Simulation summary

Formula	Method	Remark	Theoretical Tauc gap [eV]	Refractive index at 633 nm
a-Nb₂O₅-Bi₂O₃ (29 mol% Bi₂O₃, balance Nb₂O₅)	r2SCAN with HSE06's shift	a learned potential made the glass	3.95	2.216
a-Hf₀.₈₂Lu₀.₁₈OxNy (N/(N+O) = 0.5)	r2SCAN with HSE06's shift	a learned potential made the glass	3.12	2.473